Calculated properties

Compound; Symmetry; System; Method; Result
orthorhombic Cd2ZnSSe2; Cmc21, no. 36; -; GGA-PBEsol; m_h* (harmonic average over directions) 0.234 m₀
Cs2Hg2S3; C2/m; -; r2SCAN meta-GGA; cell volume per atom 32.4 Å³ per atom
tetragonal Fe7Pt; I4/mmm, no. 139; -; HSE06 hybrid DFT; net magnetization 2.57 μ_B/atom
hexagonal UCuGe; P-6m2, no. 187; -; rVV10; net magnetization 0.96 μ_B/atom
Li2ReCl6; P-31m; on the lattice of Li2ReBr6; r2SCAN+rVV10; calculated electronic band gap 1.92 eV
orthorhombic MnNiSeS; Pmm2, no. 25; uniaxial [010] strain of +1%; r2SCAN-L; "N(E) within ~0.2 eV of E_F 0.552 states/eV per atom; average Fermi velocity 3.005 10⁵ m/s"
SrAg2Al3; P6/mmm; -; GGA-PBEsol; enthalpy of formation -0.31 eV atom⁻¹
monoclinic Se3Te2; Cc, no. 9; -; rev-vdW-DF2; cell volume per atom 34.7 Å³ per atom